| formula | symmetry | system | theory | remark | result |
|---|---|---|---|---|---|
| an α-In2Se3-type monolayer of AlInS3 (S-Al-S-In-S from the bottom) | - | the polar form is the one with its fourfold metal below, in a form with sixfold metals and the middle anion centred (AbCaB), on its own relaxed lattice | r2SCAN | not checked against measurements | ΔE relative to the polar phase 310.20 meV per 5-atom cell |
| 4H-CSi | - | (Mg$_{\mathrm{Si}}$ + F$_{\mathrm{C}}$) complex, global-minimum configuration found for each charge state | HSE06 | not checked against measurements | relaxation volume for q = -1, E$_{F}$ at the VBM 10.3 Å^3; relaxation volume in charge state -1 with the Fermi level at the conduction band minimum 9.9 Å^3; formation energy shift per percent of tensile biaxial (001) strain, q = -1, at E$_{F}$ = E$_{V}$ -65 meV/%; minimum ∂E$_{form}$/∂ε over orientations, uniaxial tension along [100] with lateral relaxation, charge state -1, Fermi level at E$_{v}$ -62 meV/%; upper limit over orientations of the formation energy vs. tensile strain slope, uniaxial stress along [100], charge -1, Fermi energy at the valence band edge 48 meV/% |
| clean aluminum (111) surface | - | ordered monolayer of the phosphonic acid C11H23O3P (R-PO(OH)2 → RPO3H* + ½ H2, R = undec-10-enyl), 1-molecule cell, 3.63 molecules/nm² | rev-vdW-DF2 | this kind of calculation missed its lab check; such changes were mostly too negative; a thicker slab binds a little more weakly | work function change upon coating -1.52 eV |
| amorphous ternary oxide containing gallium and zinc in a mole ratio of 5 to 1 | - | O atom (bonded to 3 Ga; 3.44 Å from the defect) at interstitial H (charge -1; as a hydroxyl; nearest metals Zn at 2.5 Å, Ga at 2.5 Å, Ga at 2.6 Å, Ga at 2.6 Å and Ga at 2.8 Å) | LAK on r2SCAN geometries | such values missed their lab check; a learned potential made the glass; metals trap two of the electrons | ¹⁷O quadrupolar coupling constant C_Q 4.12 MHz |
| m-O$_{2}$Zr | - | (V$_{\mathrm{O}}$ + Ga$_{\mathrm{Zr}}$) complex, charge +2, spin 1/2, on the O site with 3 Zr at a mean 2.09 Å, about C1 symmetry, nucleus: Zr with 7 O at 2.04 to 2.30 Å, 4.47 Å from the atom with the most spin | r2SCAN on HSE06 geometries | the isotropic part lacks core polarization; in a test radical the isotropic part was over 25% off the all-electron value | axial hyperfine parameter b of ⁹¹Zr (defined by A∥ = a + 2b) -0.99 MHz |
| one adsorbed aluminum atom at a step with a triangular microfacet (B type) on the (0001) surface of magnesium | - | - | PBEsol | the same calculation in r2SCAN+rVV10 missed its lab check on metal adatoms; the adatom is metastable, as it's lower once it enters or rearranges the surface | adsorption energy at the step foot, relative to the free atom (negative = bound) -3.253 eV |
| SiH$_{2}$Cl$_{2}$/F-terminated TiN(111), the F filling every site of the would-be next N layer | - | adsorbed as the whole molecule, 1.08 per square nanometre | r2SCAN+rVV10 | an idealized termination | adsorbate net charge from Bader analysis 0.02 e; work function change upon adsorption -0.14 eV |
| interstitial H atom near the interface of an Al$_{2}$O$_{3}$ layer on Ge(001) | - | 0.5 Å into the amorphous Al2O3 from interface 2, the lower (001) face of Ge against Al2O3, bonded to 1 O at charge +1, bonded to 1 O at charge -1 | HSE06 | one site in one model; the H stays a proton, with its electrons on the stack's own atoms; not converged with the cell's size; this method missed its lab check; includes rebonding | mass-weighted atomic displacement on charge capture or emission, ΔQ (+1/-1) 10.6 amu^½ Å |
| gaseous Te(NHMe)(NEtMe) | - | name: (ethylmethylamido)(methylamido)tellurium | PBE0-D3(BJ)//ωB97X-D3(BJ) | not checked against measurements | vertical IE 7.73 eV; adiabatic EA 0.43 eV; E(neutral) − E(anion) at the anion's equilibrium geometry 1.63 eV |
| amorphous indium gallium zinc oxide with an atomic ratio of In:Ga:Zn = 2:1:2 | - | O atom (bonded to 1 In, 1 Ga and 2 Zn at 1.82 to 2.11 Å), quenched structure 5, no defects | r2SCAN with semicore states | such values missed their lab check; a learned potential made the glass | ¹⁷O quadrupolar coupling constant C_Q -2.88 MHz |
| low-cristobalite SiO$_{2}$(101) (single-silanol coverage: 4.9 nm⁻²) | - | band of the Si-O stretch of OH bonded to Si (one mode per cell) at the reacting site after the step O-SiMe3* + MgCp2 → O-Mg(C5H5)* + Si(C5H5)Me3 (earlier: SiMe3(NMe2) binds at O-H and loses NMe2 as HNMe2), A$_{cell}$ = 1.6 nm² | r2SCAN+rVV10 | not checked against measurements; the product may have lower forms | out-of-plane IR intensity per cell 68 km/mol |
| NH$_{3}$ adsorbed on a (211) rhodium surface already carrying 1.7 acetylacetonate groups per square nanometer | - | 1.78 nm² cell, acac: acetylacetonate | RPBE//rev-vdW-DF2 | the same calculation in rev-vdW-DF2 missed its lab check on clean surfaces; the clean surface's cell may differ in width | ΔΔE_ads vs. clean surface (positive = weaker binding) -0.09 eV |
| prereaction complex for the ligand exchange AlH(CH$_{3}$)$_{2}$(g) + SiCl(CH$_{3}$)$_{3}$(g) → AlH(CH$_{3}$)Cl(g) + Si(CH$_{3}$)$_{4}$(g) | - | singlet spin state | PW6B95-D3(BJ)//ωB97X-D3(BJ) | not checked against measurements | relative enthalpy at 298 K (vs. separated reactants) -43.4 kJ mol⁻¹ |
| (Sc, Mo) co-doped monoclinic Hf$_{0.5}$Zr$_{0.5}$O$_{2}$ (P21/c) with 12.5% Sc and 6.25% Mo on the cation sites | - | σ = 0, single SQS configuration, Hf$_{13}$Zr$_{13}$Sc$_{4}$Mo$_{2}$O$_{64}$ | r2SCAN+rVV10 | not checked against measurements | energy relative to the polar orthorhombic Pca2_1 phase -41.1 meV per formula unit |
| the reaction Ir(CH2CHCHCH2)(Cp)* → Ir(cyclo[CCHCHCHCH])(CH2CHCHCH2)* + H* on Ir(111) precovered with 7.4 O per nm² | - | 1.61 nm² cell | harmonic transition-state theory on rev-vdW-DF2 | this method missed its lab check on clean surfaces' barriers; may be too fast, as any rise to the separated fragments isn't counted | log10 k$_{fwd}$ (s⁻¹) at 200 °C 10.2; log10 k$_{fwd}$ (s⁻¹) at 300 °C 10.8; log10 k$_{fwd}$ (s⁻¹) at 400 °C 11.3 |
| ferroelectric orthorhombic HfO$_{2}$ | - | (H$_{\mathrm{i}}$ + C$_{\mathrm{O}}$) complex, charge 0, spin 1/2, on the O site with 3 Hf at a mean 2.10 Å, about C1 symmetry, nucleus: Hf with 6 O at 2.07 to 2.22 Å, 1 C at 2.14 Å and 1 H at 2.55 Å, 2.14 Å from the atom with the most spin | HSE06 | this charge is never the stable one; the electron may be partly the host's own; the isotropic part lacks core polarization | ¹⁷⁷Hf HFC principal value A$_{ii}$ (lowest in magnitude) -23.9 MHz; ¹⁷⁷Hf principal hyperfine coupling constant (middle by magnitude) -27.0 MHz; largest-magnitude principal value of the ¹⁷⁷Hf hyperfine tensor -27.7 MHz |
| substitutional Sc at a site 1.9 Å below the Pd(100) surface | - | - | r2SCAN+rVV10 on rescaled rev-vdW-DF2 geometries | the same calculation in rev-vdW-DF2 missed its lab check on pure metals | E$_{sub}$ (Sc replacing Pd, solid Sc and Pd as references) -4.10 eV; E$_{segr}$ from a like site at 3.9 Å depth to this site (negative if exothermic) -0.22 eV |
| zinc-blende ZnS | F-43m | S on Zn's site, charge +2, atom: Zn with 3 S at 2.25 to 2.26 Å, 2.9 Å from the defect | r2SCAN ΔSCF | such values missed their lab check, which had only other elements | Zn 2p binding energy shift with respect to the pristine bulk 1.33 eV; initial-state contribution to the Zn 2p core-level shift relative to the perfect crystal 1.31 eV; screening contribution to the Zn 2p binding-energy shift with respect to the pristine crystal 0.02 eV |
| a-Al$_{2}$O$_{3}$ on a-SiO$_{2}$ | - | O atom (bonded to 3 Al at 1.81 to 1.95 Å; 2.0 Å from the defect's centre; 3.0 Å into the amorphous Al2O3 from the interface) at an O vacancy (charge +2; 3.7 Å into the amorphous Al2O3 from the interface) in a stack | HSE06 ΔSCF | atoms' shifts narrowly missed their lab check; one small model of the interface; includes a wider rearrangement of the stack | O 1s XPS peak shift toward higher binding energy from the average position inside the amorphous Al$_{2}$O$_{3}$ before the defect is introduced 0.98 eV |
| solid Ti(C13H21)(C7H7) (C13H21 has SMILES CC(C)(C)c1cc[c-](C(C)(C)C)c1, C7H7 has SMILES C1=CC=C[CH-]C=C1) | - | molecular crystal, space group P21/c, 4 formula units per primitive cell, hypothetical packing copied from the Zr analogue | rev-vdW-DF2 | this method missed its lab check on differences between like compounds; this functional's sublimation energies depend on the pseudopotentials | static sublimation energy without vibrational contributions 123.6 kJ mol⁻¹; estimated sublimation enthalpy ΔH$_{sub}$ at 298 K (static ΔE$_{sub}$ − 2RT) 118.7 kJ mol⁻¹; E(unrelaxed isolated molecule) − E(crystal per molecule) 125.5 kJ mol⁻¹; molecular relaxation energy (gas-phase minimum minus isolated molecule at its crystal geometry) -1.9 kJ mol⁻¹ |
| BN | F-43m | Mg on B's site next to interstitial H, in its lowest form at each charge | HSE06 | not checked against measurements | lowest principal value of the elastic dipole tensor for q = -2, E$_{F}$ = E$_{VBM}$ (positive = expansive) 35.3 eV; second-largest principal value of the elastic dipole tensor P$_{ij}$ at q = -2 with the Fermi level at the valence band edge (positive sign for expansion) 36.1 eV; largest principal value of the elastic dipole tensor in charge state -2 with the Fermi level at the VBM (positive for lattice expansion) 40.8 eV |
| an O vacancy with added H near the interface of amorphous La2O3 on amorphous SiO2 | - | 3.1 Å into the amorphous La2O3 from interface 1 | HSE06 | one site in one model; a metastable level; the glass itself may hold the carrier; the passivant doesn't stay bonded at the defect; includes a wider rearrangement of the stack; its depth differs with its charge; this method missed its lab check | E$_{t}$ − E$_{v}$ (+3/+2), a-La$_{2}$O$_{3}$ 3.93 eV |
| N$_{2}$O on GaN(0001) where each top Ga atom carries either NH$_{2}$ (three in four) or NH$_{3}$ (one in four) | - | adsorbed as the whole molecule, 0.95 per square nanometre | r2SCAN+rVV10 | the slab has an unscreened polarization field | closest nonbonded contact between adsorbate N and surface H 2.70 angstrom; largest Δr(N–N) upon adsorption -0.001 angstrom; largest-magnitude change in N-O bond length on adsorption (signed) 0.000 angstrom |
| HfZrO4 | Pc | Ta on Hf's site next to Y on Zr's site, polar orthorhombic phase, Hf and Zr in alternate (001) planes, charge -1, spin 1/2, about C1 symmetry, nucleus: Ta with 7 O at 1.95 to 2.29 Å, part of the defect and with the most spin | r2SCAN on HSE06 geometries | - | N↑ − N↓ in the atom's Voronoi cell 0.642 electrons |